First-principles data

1. Si(111), with one CH3 on each top Si atom, etch step (*Si)3Si(CH3) + HF(g) + HF(g) → (*Si)2SiF(CH3) + *SiH + HF(g) (HF breaking the Si-Si back bond, with a second HF as the proton's relay), 1.15 nm² cell: HSE06-D3(BJ)//r2SCAN+rVV10 with a CCSD(T) cluster correction (remark: r2SCAN+rVV10 missed its lab check on barriers) activation energy E_a with respect to the adsorbed reactant state 2.16 eV, E(TS) − E(separated reactants) 1.75 eV, activation energy of the reverse reaction starting from the adsorbed products 1.77 eV, ΔE_overall (maximum of later-state minus earlier-state energy, incl. desorption) 2.16 eV
2. Cl⁻ + MoCl₄(OH)⁺ ion-pair channel of gas-phase MoCl₅(OH) under electron impact: B2GP-PLYP-D3(BJ)//ωB97X-D3(BJ) (remark: not checked against measurements) thermodynamic threshold (T = 0 K) 6.75 eV
3. a bilayer of α-In2Se3 (fourfold side down) on α-In2Se3 (fourfold side up) midway between AcBbA BcCaB and AcBbA CaAbC stacking, sites lettered from the bottom, anions in capitals: rev-vdW-DF2 (remark: not checked against measurements; a layer's own planes slip at some shifts, so it may keep its form only by symmetry; sensitive to the choice of valence shells) total energy with respect to the AcBbA BcCaB configuration 20.43 meV per unit cell, d_int (distance between the layers' facing atomic planes) 3.172 Å
4. [In(NH₃)₅(H₂O)]³⁺(aq) + NH₃(aq) ⇌ [In(NH₃)₆]³⁺(aq) + H₂O: ωB97M-V/SMD//B3LYP-D4 with no outer waters (remark: this method missed its lab check; the method's mean absolute error on like measurements is 8.1 log units) log10 of the stability constant at 25 °C 4.3, Δ_rG⦵(25 °C) -24.3 kJ/mol
5. C₂H₄(a) → CH₂CH(a) + H(a) on CoSi(100)-Co/Si: optB88-vdW//rev-vdW-DF2 (remark: the same calculation in rev-vdW-DF2 missed its lab check) activation energy from the adsorbed reactant 1.11 eV, transition-state energy referenced to the vapor-phase reactant -0.16 eV
6. Dy2O3 (Ia-3), Zr on Dy's site, on the 8a site with 6 O neighbours at a mean 2.28 Å: DD-RSH-CAM (remark: a lower state may be missing; a further charge may be stable; this method missed its lab check) max. stable charge state q 1 e, lowest stable charge state q -1 e
7. amorphous Ga-Zn oxide (Ga:Zn = 5:1), O atom (bonded to 3 Ga; 2.80 Å from the defect) at an O vacancy (charge 0; the missing O was bonded to 2 Ga and 2 Zn; nearest metals Zn at 1.6 Å, Ga at 1.6 Å, Zn at 2.2 Å, Ga at 2.3 Å and Ga at 3.2 Å): HSE06 on r2SCAN geometries (remark: such values missed their lab check; a learned potential made the glass) nuclear quadrupole coupling constant C_Q of ¹⁷O 6.32 MHz
8. a-InGaZnO₄ (cooling rate 3 K/ps), O atom (bonded to 1 In, 1 Ga and 2 Zn; 3.48 Å from the defect) at interstitial H (charge -1; as a hydroxyl; nearest metals Zn at 2.3 Å, Zn at 2.5 Å, In at 2.6 Å, In at 2.6 Å and Ga at 3.0 Å): r²SCAN (remark: such values missed their lab check; a learned potential made the glass; it may ionize in a larger cell; metals trap two of the electrons, and in HSE06 such forms are almost never as stable as charge +1) nuclear quadrupole coupling constant C_Q of ¹⁷O -4.19 MHz, η_Q 0.36
9. In-Ga-Zn oxide (amorphous, 4:2:3 metal atomic ratio), O atom (bonded to 2 In and 1 Zn; 3.54 Å from the defect) at an O vacancy (charge +2; the missing O was bonded to 2 In, 1 Ga and 1 Zn; nearest metals Ga at 2.1 Å, In at 2.4 Å, In at 2.5 Å, Zn at 2.7 Å and In at 3.0 Å): r²SCAN (remark: such values missed their lab check; a learned potential made the glass) nuclear quadrupole coupling constant C_Q of ¹⁷O 5.59 MHz, η_Q 0.38
10. Ge_Si defect 4.9 Å beneath the Ni/Si-terminated (111) surface of NiSi, shortest axis b, longest axis c: r2SCAN+rVV10 on rescaled rev-vdW-DF2 geometries (remark: the same calculation in rev-vdW-DF2 missed its lab check on pure metals) Ge_Si defect formation energy with chemical potentials from solid Ge and solid Si 0.47 eV
11. corundum (Al₂O₃), Cu in an interstitial position, most stable configuration of each charge state: r²SCAN (remark: not checked against measurements) (3+/2+) CTL above the VBM 0.47 eV, rate of change with pressure of E_T − E_V for the (+3/+2) level -15 meV/GPa, rate of change with pressure of E_C − E_T for the (+3/+2) level 65 meV/GPa
12. α-quartz SiO2 (P3221), Y on Si's site, in its lowest form at each charge: HSEsol (remark: not checked against measurements) (0/-) CTL above the VBM 1.48 eV, rate of change with pressure of E_T − E_V for the (0/-1) level 73 meV/GPa, rate of change with pressure of E_C − E_T for the (0/-1) level 31 meV/GPa